formula; lab value; theory; computed band gap E_g [eV]
cubic Nb₃Sn; band gap 0 eV (A15, a metal, no gap); revPBE; 0.00